Computed values

Crystal & Space group & Case & Functional & Remark & Result \\
\hline
monoclinic HfO$_2$ & - & Si replacing Hf complexed with a native O interstitial, charge 0, at a 4-fold site of O, C1 symmetry, atom: the defect's Si, with 5 O as neighbours & r2SCAN meta-GGA & - & single-atom spring constant k$_{max}$ along the stiffest direction with all other atoms clamped 33.4 eV/Å²; on-site force constant along the intermediate principal axis (all other atoms fixed) 28.9 eV/Å²; on-site IFC (softest axis, other atoms fixed) 23.5 eV/Å² \\
amorphous oxide with a metal composition of In:Ga:Zn = 1:1:2 & - & In atom (neighbours O at 2.08, 2.12, 2.12 and 2.18 Å; nearest metal Zn at 2.81 Å; 1.96 Å from the defect) with the most spin in its sphere at an O vacancy (charge +1; the missing O was bonded to 3 In and 1 Zn; nearest metals In at 2.0 Å, Zn at 2.0 Å, In at 2.4 Å, In at 2.8 Å and Zn at 3.7 Å) & LAK on r2SCAN geometries & a learned potential made the glass; this form is never the stable one in HSE06 & local s spin magnetization inside the PAW sphere 0.078 electrons; p spin population ρ$_p$ inside the atom's PAW sphere 0.059 electrons; atomic d spin population ρ$_d$ within the PAW radius 0.007 electrons \\
surface Si vacancy on Si/Ti-terminated TiSi(001) (FeB structure) & - & ideal bulk truncation, energetically most favorable termination & RPBE & the same calculation in r2SCAN missed its lab check on pure metals' adatoms; uses lower magnetic states in which it wasn't relaxed; this ideal face wouldn't be stable in equilibrium & activation energy for migration along [010] 2.06 eV; activation energy for diffusion along [010] (formation + migration), stoichiometric crystal at 300 °C 3.40 eV; energy barrier to migration at right angles to [010] 2.43 eV; sum of formation and migration energies for diffusion across [010], stoichiometric composition at 300 °C 3.78 eV \\
breaking of the Si-O bond in a cluster model of SiO$_2$, SiF$_3$-OSi(OH)$_3$, on reaction with H$_2$PO$_4$⁻ in the aqueous phase & - & associative pathway, 3 additional explicit waters, etchant concentration 1 mol/L & ωB97M-V/SMD//B3LYP-D4 & this method missed its lab check; no saddle was found, so a constrained structure stands in for it & Gibbs energy of activation Δ‡G for TS1 measured from the isolated reactants (formation of the Si-O bond, 25 °C) 1.3 kJ/mol \\
wurtzite OZn & - & Ru replacing Zn, charge +1, spin 5/2, about C3v symmetry, nucleus: Zn with 4 O at 1.95 to 2.02 Å, 3.29 Å from the atom with the most spin, mean of 3 alike & PBEsol on HSE06 geometries & - & ⁶⁷Zn quadrupolar coupling constant C$_Q$ 11.4 MHz; Voronoi spin population of the atom 0.013 electrons \\
tetragonal-phase (P4mm) BaTiO$_3$(001) with SrO-terminated SrVO$_3$(001) top and bottom contacts shorted together & - & 17 cation planes thick, ending in TiO2, cubic perovskite SrVO3 strained to fit the film, abrupt single-domain model, at the interface that the polarization points away from & r2SCAN+rVV10 & not checked against measurements & d(outermost film cations–first electrode plane) 1.99 Å; vertical buckling in the electrode's terminating layer at the interface 0.08 Å; Bader charge per unit area of the electrode half nearer the interface 1.66 e/nm²; average net Bader charge of the outermost O in the film -1.31 e; largest outward offset of the film's O from its terminal cation layer 0.13 Å \\
4H-CSi & - & Fe replacing C, 4H, Fe_C(k), q = 0, relaxed to an off-site Fe_i–V_C-like geometry, n$_{def}$ = 1×10²⁰ cm⁻³ & r2SCAN + T-matrix and Boltzmann transport & this method missed its lab check & mean phonon scattering rate at 2 THz due solely to defect-induced IFC changes 0.41 ns⁻¹; mean phonon scattering rate at 3 THz due solely to defect-induced IFC changes 2.7 ns⁻¹; mean phonon scattering rate at 4 THz due solely to defect-induced IFC changes 15 ns⁻¹; mean phonon scattering rate at 6 THz due solely to defect-induced IFC changes 120 ns⁻¹; mean phonon scattering rate at 8 THz due solely to defect-induced IFC changes 140 ns⁻¹; mean phonon scattering rate at 12 THz due solely to defect-induced IFC changes 140 ns⁻¹ \\
the reaction CH3O* → CH3* + O* on Al/Sc-terminated Al3Sc(111) & - & - & harmonic transition-state theory on r2SCAN+rVV10//rev-vdW-DF2 & the same calculation in rev-vdW-DF2 missed its lab check on barriers & log10 of the forward rate constant in s⁻¹ at 200 °C 4.0; log10 of the forward rate constant in s⁻¹ at 300 °C 5.8; log10 of the forward rate constant in s⁻¹ at 400 °C 7.0; log10 of the reverse rate coefficient in s⁻¹ per surface site at 300 °C, for unit coverages of the reacting species -7.2 \\
C & Fd-3m & under a constant hydrostatic pressure of 4 GPa, in shear on (111) along [11-2], other stresses relaxed, stress and strain counted from the hydrostatic state & r2SCAN meta-GGA & - & normal strain ε$_n$ across the shear plane at γ = 1.4% 0.0 %; normal strain ε$_n$ across the shear plane at γ = 3.5% 0.1 %; normal strain ε$_n$ across the shear plane at γ = 7% 0.2 %; normal strain ε$_n$ across the shear plane at γ = 10.5% 0.4 %; normal strain ε$_n$ across the shear plane at γ = 14% 0.7 %; normal strain ε$_n$ across the shear plane at γ = 17.5% 1.1 % \\
In-Zn-O in the amorphous phase (In:Zn at. ratio 1:3) & - & O atom (bonded to 1 In and 3 Zn; 3.26 Å from the defect) at an O vacancy holding one H (charge -1; as H on metal; the missing O was bonded to 1 In and 3 Zn; nearest metals Zn at 1.5 Å, Zn at 1.8 Å, In at 2.0 Å, Zn at 2.5 Å and Zn at 3.1 Å) & r2SCAN meta-GGA & such values missed their lab check; a learned potential made the glass; it may ionize in a larger cell; metals trap two of the electrons, and in HSE06 such forms are almost never as stable as charge +1; the sign means little, as η is near 1 & C_Q (e²qQ/h) of ¹⁷O 3.11 MHz; quadrupole asymmetry parameter η 0.92 \\
TS3 (Si–N bond cleavage, Si nitride model cluster Si(OH)$_3$-NHSiF$_3$, aqueous OH⁻ etchant) & - & 3 further explicit waters, etchant at 1 mol/L, associative path; at this point: Si-N breaks & B3LYP-D4/C-PCM & - & Si–N_LG distance (LG: leaving group) 2.361 Å; absolute value of the imaginary frequency 143 1/cm \\
first intermediate in the aqueous cleavage of the Si-Si bond of Si(AsH2)(SiH3)(OH)-SiH3 (a cluster model of silicon with arsenic) by HF2⁻ & - & 3 further explicit waters, etchant at 1 mol/L, associative path; at this point: adduct & B3LYP-D4/C-PCM & - & length of the Si–Si bond to the leaving group 2.346 Å; internuclear separation R(Si–F) of the new bond 1.795 Å; ∠(new bond, bond to LG) 94 ° \\
aqueous cleavage of the Si-Si bond of SiH2(OH)-SiH2BH3⁻ (a cluster model of boron-doped silicon) by F⁻ & - & with 3 extra explicit water molecules and 1 M etchant, via an associative route other than the lowest route identified & r2SCAN-D4/SMD//B3LYP-D4 & this method missed its lab check; rough, as a constrained structure stands in for a saddle; continuum solvation is poor at so high a charge & maximum Gibbs energy rise from the reactants or any minimum to a later transition state at 25 °C 119.3 kJ/mol \\
amorphous oxide with a metal composition of In:Ga:Zn = 2:1:1 & - & O atom (bonded to 1 In, 1 Ga and 2 Zn at 1.89 to 2.47 Å), undefected host, quenched structure no. 6 & r2SCAN meta-GGA & such values missed their lab check; a learned potential made the glass & C_Q (e²qQ/h) of ¹⁷O 4.59 MHz; quadrupole asymmetry parameter η 0.60 \\
gas-phase reaction Nb(nPr)F4 → NbF4 + nPr & - & - & CCSD(T)//PBE0-D3(BJ) & not checked against measurements & bond strength as the dissociation enthalpy at T = 298 K 226.7 kJ/mol \\
gas-phase fragmentation of the RuH$_2$(CO)$_2$⁻ anion to H⁻ and neutral RuH(CO)$_2$ & - & - & ωB97M-V//ωB97X-D3(BJ) & not checked against measurements & E$_{diss}$ at 0 K 3.54 eV \\
a-SiO$_2$ (4.1 OH/nm²) & - & ethanethiol adsorbed, lateral cell area: 1.45 nm² & r2SCAN+rVV10 & one patch of a glass that a learned potential made; the slab has a lower form & shift in the slab cell's dipole moment caused by adsorption (positive end towards vacuum counted as positive) -0.10 e Å; adsorption-energy ZPE correction 0.03 eV; ΔS$_{ads}$ (harmonic, 250 °C, 1 bar) -150 J/(mol K) \\
perovskite SrTiO3 with 1 Hf for Ti in 4 formula units & - & (111) film at +2% biaxial strain, space group P1 & r2SCAN+rVV10 & not checked against measurements; for one orientation of the dopants & VBM O fraction 0.97; Ti-projected weight of the conduction band edge 0.89; O-projected weight of the conduction band edge 0.09 \\
H-covered Ge(110) with one adatom bound to each topmost Ge & - & etch step (*Ge)(*GeH)2GeH + HF(g) + H2O(g) → (*Ge)(*GeH)GeHF + *GeH2 + H2O(g) (HF breaking the Ge-Ge chain bond, with H2O as the proton's relay), periodic slab with a lateral area of 1.36 nm² & r2SCAN+rVV10 & - & change Δp in the outward component of the cell's electric dipole moment from the starting surface to the activated complex 0.15 e Å; TS Hirshfeld charge (reacting F atom) -0.19 e; TS Hirshfeld charge (reacting O atom) -0.12 e; outward dipole difference per cell, μ$_{final}$ − μ$_{initial}$, between the surfaces after and before the step, with any gaseous product desorbed -0.13 e Å \\
β-Si3N4 & P63/m & C on N's site next to P on Si's site, charge +1, spin 1/2, on the N site with 3 Si at a mean 1.73 Å, about Cs symmetry, nucleus: Si with 4 N at 1.73 to 1.75 Å, 3.4 Å from the atom with the most spin, mean of 2 alike & DD-PBE0 on HSE06 geometries & the isotropic part lacks core polarization & A$_{iso}$(²⁹Si) 2.31 MHz; silicon-29 dipolar hyperfine coupling constant (A∥ − A$_{iso}$)/2 -0.48 MHz \\
bare TiN(100) surface & - & MoCl5 adsorbed on a full inhibitor layer of methanethiol (bound by MeSH → CH3S* + ½ H2; 6.2 per nm²), less one molecule per cell,, 1.78 nm² periodic slab, gas held at 10 Pa & transition-state theory on r2SCAN+rVV10 & not checked against measurements; it binds more strongly between the inhibitors; its electronic state is in doubt; the adsorbed precursor is ionized, so this holds only at about one per cell; with estimated vibrations & log10 of the equilibrium fractional coverage by the intact molecule at 400 °C, ignoring reactions -2.5 \\
gaseous TaCl2(NH2) & - & name: amidodichlorotantalum & ωB97M-V//ωB97X-D3(BJ) & not checked against measurements; a ground state's spin is unsure; spin-contaminated & vertical IP 7.53 eV; adiabatic IE 7.01 eV; vertical first electron affinity 0.72 eV; electron affinity E(optimized neutral) − E(optimized anion) 0.83 eV \\
Cl adatom layer on the (110) face of tungsten & - & simulation cell of 1.14 nm² in the surface plane & rev-vdW-DF2 & lies above a mixture of thinner and denser layers in rev-vdW-DF2 & φ (coverage 11.4 nm⁻²) 5.25 eV; Δq$_{Bader}$ per adsorbate (mean, negative for electron gain) at 11.4 nm⁻² -0.51 e \\
threefold-coordinated Si atom bonded to two N and one O, close to the Si$_4$O$_5$N$_2$/Si(001) interface & - & 4.1 Å into the amorphous Si4O5N2 from interface 1, total charge 0, reaction: Si-Cl + H2O → Si-OH + HCl & HSE06 hybrid DFT & one path at one site in one model; an end point may not be fully relaxed; not checked against measurements & E(TS) w.r.t. isolated passivated site (q = 0) + gas-phase H$_2$O 0.75 eV; ΔE of the final state (reference: passivated site alone at q = 0 and free H$_2$O) -0.02 eV \\